{"compound": "bare TiN(100)", "system": "reaction [C6H13S]* + Mo(CO)6 → [C6H13S]Mo(CO)5* + CO at a full inhibitor layer of hexanethiol (bound by HexSH → C6H13S* + ½ H2; 5.6 per nm²), 1.78 nm² cell", "method": "r²SCAN+rVV10", "remark": "not checked against measurements; from a constrained structure, not a true saddle; its electronic state is in doubt", "transition-state energy relative to the adsorbed state [eV]": 5.87}
{"compound": "bare W(110)", "system": "reaction Zr(NMe2)4 → C8H23N4Zr* + H* (by C-H scission; Zr(NMe2)4 = tetrakis(dimethylamido)zirconium) at a full inhibitor layer of butanethiol (bound by BuSH → C4H9S* + ½ H2; 6.1 per nm²), 1.48 nm² cell, gas at 10 Pa", "method": "transition-state theory on optB88-vdW//r²SCAN+rVV10", "remark": "not checked against measurements; from a constrained structure, not a true saddle; the final products' energy is unknown; with estimated vibrations", "log10(net TOF / s⁻¹) at 150 °C, without competing reactions": -84.9, "log10(net TOF / s⁻¹) at 250 °C, without competing reactions": -70.1, "log10(net TOF / s⁻¹) at 350 °C, without competing reactions": -59.9}
{"compound": "Ge(100)-(2×1), with one H on each dimer atom", "system": "aniline adsorbed, 1.28 nm² cell, gas at 10 Pa", "method": "transition-state theory on r²SCAN+rVV10", "remark": "not checked against measurements", "log10 of the equilibrium fractional coverage by the intact molecule at 250 °C, ignoring reactions": -9.0}
{"compound": "a-SiO₂ (4.1 OH/nm²)", "system": "HfCl4 adsorbed on a full inhibitor layer of phenylphosphonic acid (bound by PhPO3H2 + OH* → PC6H6O3* + H2O; 3.4 per nm²), slab cell with a surface area of 1.45 nm²", "method": "r²SCAN+rVV10", "remark": "one patch of a glass that a learned potential made; the slab has a lower form", "shortest chlorine–hydrogen distance, from the molecule to an inhibitor [Å]": 2.01, "shortest hafnium–oxygen distance, from the molecule to an inhibitor [Å]": 2.11, "Bader net charge of the adsorbate [e]": -0.09}
{"compound": "a-HfO₂ (6.7 OH/nm²)", "system": "HfCl4 adsorbed on a full inhibitor layer of trichloro(propyl)silane (bound by Si(nPr)Cl3 + H* → SiC3H7Cl2* + HCl; 2.5 per nm²), less one molecule per cell,, surface cell area 1.19 nm², p = 10 Pa", "method": "transition-state theory on ωB97M-V//r²SCAN+rVV10", "remark": "not checked against measurements; one patch of a glass that a learned potential made; with estimated vibrations", "log10 of the equilibrium fractional coverage by the intact molecule at 250 °C, ignoring reactions": 0.0}
{"compound": "pristine Cu(111)", "system": "reaction Ru(EtCp)2 → C14H17Ru* + H* (by C-H scission; Ru(EtCp)2 = bis(ethylcyclopentadienyl)ruthenium) at a full inhibitor layer of 1,2,4-triazole (bound by triazole → C2H2N3* + ½ H2; 5.4 per nm²), less one molecule per cell,, slab cell with a surface area of 1.48 nm²", "method": "r²SCAN+rVV10", "remark": "not checked against measurements; the inhibitors move aside, over an unknown barrier", "ΔE_r for forming the adsorbed products from the non-interacting reactants [eV]": 0.88}
{"compound": "pristine Ru(0001)", "system": "reaction Rh(acac)3 → Rh(acac)2* + acac* (Rh(acac)3 = tris(acetylacetonato)rhodium), slab cell with a surface area of 1.57 nm²", "method": "rev-vdW-DF2//r²SCAN+rVV10", "remark": "not checked against measurements", "ΔE_r for forming the adsorbed products from the non-interacting reactants [eV]": -3.72}
{"compound": "pristine (110) surface of NiAl", "system": "reaction Ru(EtCp)2 → C14H17Ru* + H* (by C-H scission; Ru(EtCp)2 = bis(ethylcyclopentadienyl)ruthenium) at a full inhibitor layer of aniline (bound by aniline → C6H6N* + ½ H2; 4.3 per nm²), less one molecule per cell,, slab cell with a surface area of 0.92 nm²", "method": "rev-vdW-DF2//r²SCAN+rVV10", "remark": "not checked against measurements; crowded by its periodic images", "transition-state energy relative to the adsorbed state [eV]": 2.02}
{"compound": "Si0.5Ge0.5(100)-(2×1), with one H on each dimer atom", "system": "reaction MoF6 → MoF5* + F* (opening one of the surface's Si-Ge bonds), 1.22 nm² cell, gas at 10 Pa", "method": "transition-state theory on rev-vdW-DF2//r²SCAN+rVV10", "remark": "this method missed its lab check on sticking probabilities; a spin crossing wasn't calculated; an electron probably moves on adsorption; from a constrained structure, not a true saddle; its electronic state is in doubt; one random arrangement of the alloy; the path was followed in a higher electronic state; the product can fall back, so it assumes a further step that takes 1 s; with estimated vibrations", "log10(net TOF / s⁻¹) at 150 °C, without competing reactions": -8.2, "log10(net TOF / s⁻¹) at 250 °C, without competing reactions": -9.1, "log10(net TOF / s⁻¹) at 350 °C, without competing reactions": -9.8, "log10(net TOF / s⁻¹) at 450 °C, without competing reactions": -10.2}
{"compound": "amorphous MoO3 with 4.1 OH per nm² (a model of molybdenum's native oxide)", "system": "reaction C4H10O3P* + H2O → BuPO3H2 + OH* at a full inhibitor layer of butylphosphonic acid (bound by BuPO3H2 + OH* → PC4H10O3* + H2O; 3.4 per nm²), 1.46 nm² cell", "method": "rev-vdW-DF2//r²SCAN+rVV10", "remark": "r2SCAN+rVV10 missed its lab check on layers' densities and losses; from a constrained structure, not a true saddle; one patch of a glass that a learned potential made", "transition-state energy relative to the adsorbed state [eV]": 1.26, "apparent activation energy relative to the separated reactants [eV]": 0.84}
{"compound": "a-Al₂O₃ (7.2 OH/nm²)", "system": "reaction O-H* + GaCl3 → O-GaCl2* + HCl at a full inhibitor layer of aniline (bound by aniline + OH* → C6H6N* + H2O; 4.5 per nm²), less one molecule per cell,, surface cell area 1.11 nm², p = 10 Pa", "method": "transition-state theory on ωB97M-V//r²SCAN+rVV10", "remark": "not checked against measurements; one patch of a glass that a learned potential made; the slab has a lower form; with estimated vibrations", "Arrhenius activation energy at 250 °C, relative to the adsorbed state [eV]": 0.82, "log10 of the rate constant from the adsorbed state in s⁻¹ at 250 °C": 5.2, "log10 of the rate constant of the reverse reaction in s⁻¹ at 250 °C": 8.9, "Arrhenius-form activation energy for release of the gaseous product from the surface at 250 °C [eV]": 0.28, "log10 of the desorption rate constant of the gaseous product in s⁻¹ at 250 °C": 12.3, "log10 of the reactive uptake coefficient at 250 °C": -0.9}
{"compound": "clean (001) surface of C54-type TiSi₂", "system": "MoO2Cl2 adsorbed on a full inhibitor layer of bis(dimethylamino)dimethylsilane (bound by SiMe2(NMe2)2 → SiC4H12N* + C2H6N*; 1.3 per nm²), slab cell with a surface area of 1.57 nm²", "method": "optB88-vdW//r²SCAN+rVV10", "remark": "not checked against measurements; includes a rearrangement of the surface; the slab has a lower form", "non-dissociative adsorption energy (negative if bound) [eV]": -4.63}
{"compound": "Cu2O(100) with 5.6 bridging OH per nm² (a model of copper's native oxide), carrying the product of CoCp(CO)2 → C7H4CoO2* + H* (by C-H scission)", "system": "H2 adsorbed, slab cell with a surface area of 1.43 nm²", "method": "r²SCAN+rVV10", "remark": "the precursor's own reaction is doubtful", "change in the cell's dipole moment on adsorption (positive if its positive end points outward) [e Å]": 0.00, "ZPE correction to the adsorption energy [eV]": 0.07, "harmonic ΔS of adsorption at 250 °C and 1 bar [J/(mol K)]": -80}
{"compound": "pristine Mo(110)", "system": "reaction MoF6 → MoF4* + F* + F* at a full inhibitor layer of trimethoxy(propyl)silane (bound by Si(nPr)(OMe)3 → SiC5H13O2* + CH2O* + ½ H2; 2.0 per nm²), surface cell area 1.54 nm², p = 10 Pa", "method": "transition-state theory on optB88-vdW//r²SCAN+rVV10", "remark": "not checked against measurements; from a constrained structure, not a true saddle; the adsorbed precursor is ionized, so this holds only at about one per cell; the inhibitors move aside, over an unknown barrier; the rate leaves out the wait in a deeper state, so may be far too fast; the top may be a constrained point on the way into the layer; with estimated vibrations", "log10(net TOF / s⁻¹) at 250 °C, without competing reactions": 4.2, "log10(net TOF / s⁻¹) at 400 °C, without competing reactions": 4.1, "log10(net TOF / s⁻¹) at 550 °C, without competing reactions": 4.1}
{"compound": "pristine NiSi(010) in the Pnma setting, where b is the smallest lattice parameter", "system": "reaction C5H14NSi* → CH2* + C4H12NSi* at a full inhibitor layer of (dimethylamino)trimethylsilane (bound by SiMe3(NMe2) → SiC5H14N* + ½ H2; 0.9 per nm²), slab cell with a surface area of 1.13 nm²", "method": "transition-state theory on rev-vdW-DF2//r²SCAN+rVV10", "remark": "r2SCAN+rVV10 missed its lab check on layers' densities and losses; the slab has a lower form; with estimated vibrations", "activation energy of the forward reaction from the local Arrhenius slope at 250 °C [eV]": 1.83, "lg(k_forward/s⁻¹) at 250 °C": -4.3, "log10(r_fwd / s⁻¹) per site at 250 °C, reverse reaction neglected": -4.3}
{"compound": "disordered RuO2 layer on Ru(0001), with 3.8 OH per nm² (a model of ruthenium's native oxide)", "system": "bis(ethylcyclopentadienyl)ruthenium adsorbed on a full inhibitor layer of bis(dimethylamino)dimethylsilane (bound by SiMe2(NMe2)2 + H* → SiC4H12N* + C2H7N; 1.9 per nm²), 1.57 nm² cell, gas at 10 Pa", "method": "transition-state theory on rev-vdW-DF2//r²SCAN+rVV10", "remark": "not checked against measurements; its electronic state is in doubt; one patch of a glass that a learned potential made; with estimated vibrations", "log10 of the equilibrium fractional coverage by the intact molecule at 250 °C, ignoring reactions": -8.7}
{"compound": "GaN(0001) with 3/4 ML OH and 1/4 ML H₂O on the top-layer Ga atoms", "system": "MoO2Cl2 adsorbed, slab cell with a surface area of 1.05 nm²", "method": "optB88-vdW//r²SCAN+rVV10", "remark": "not checked against measurements; includes a rearrangement of the surface; the polar slab has an unscreened field; the slab has a lower form", "non-dissociative adsorption energy (negative if bound) [eV]": -1.31}
{"compound": "(0001) surface of β-Si₃N₄ bearing 6.0 chlorine atoms and 6.0 NH groups per square nanometer", "system": "reaction Ru(tmm)(CO)3 → Ru(tmm)(CO)2* + CO (Ru(tmm)(CO)3 = tricarbonyl(trimethylenemethane)ruthenium), surface cell area 1.50 nm², p = 10 Pa", "method": "transition-state theory on rev-vdW-DF2//r²SCAN+rVV10", "remark": "this method missed its lab check on sticking probabilities", "log10(net TOF / s⁻¹) at 150 °C, without competing reactions": -18.0, "log10(net TOF / s⁻¹) at 250 °C, without competing reactions": -14.4, "log10(net TOF / s⁻¹) at 350 °C, without competing reactions": -12.0, "log10(net TOF / s⁻¹) at 450 °C, without competing reactions": -10.1}
{"compound": "hydroxylated rutile SnO₂(110) with terminal and bridging OH at 4.7 and 4.7 per nm² respectively", "system": "reaction O-H* + MoF6 → O-MoF5* + HF, slab cell with a surface area of 1.29 nm²", "method": "r²SCAN+rVV10", "remark": "not checked against measurements; other bonds change too; sensitive to the slab's thickness", "ΔE_r for forming the adsorbed products from the non-interacting reactants [eV]": -1.01, "energy of the separated products relative to the separated reactants [eV]": -0.23, "by-product desorption energy [eV]": 0.77}
{"compound": "pristine Pt(111)", "system": "reaction [C2H3O2]* + Hf(NMe2)4 → NMe2* + [C2H3O2]Hf(NMe2)3* (Hf(NMe2)4 = tetrakis(dimethylamido)hafnium) at a full inhibitor layer of acetic acid (bound by AcOH → C2H3O2* + ½ H2; 7.2 per nm²), surface cell area 1.67 nm², p = 10 Pa", "method": "transition-state theory on optB88-vdW//r²SCAN+rVV10", "remark": "not checked against measurements; a structure isn't fully relaxed; from a constrained structure, not a true saddle; with estimated vibrations", "log10 of the rate constant from the adsorbed state in s⁻¹ at 250 °C": -21.3}
{"compound": "bare β-Mo2N(001)", "system": "reaction Hf(NMe2)4 → Hf(NMe2)3* + NMe2* (Hf(NMe2)4 = tetrakis(dimethylamido)hafnium), slab cell with a surface area of 1.44 nm²", "method": "rev-vdW-DF2//r²SCAN+rVV10", "remark": "not checked against measurements; its electronic state is in doubt; r2SCAN+rVV10's magnetism here may be an artefact; the slab has a lower form", "ΔE_r for forming the adsorbed products from the non-interacting reactants [eV]": -3.06}
{"compound": "OH-terminated hexagonal La₂O₃(0001) at a coverage of 10.0 OH nm⁻²", "system": "reaction MoCl5 → MoCl4* + Cl*, slab cell with a surface area of 1.20 nm²", "method": "ωB97M-V//r²SCAN+rVV10", "remark": "not checked against measurements; other bonds change too; the slab has a lower form; the surface has many forms, and lower ones may exist", "ΔE_r for forming the adsorbed products from the non-interacting reactants [eV]": -4.83}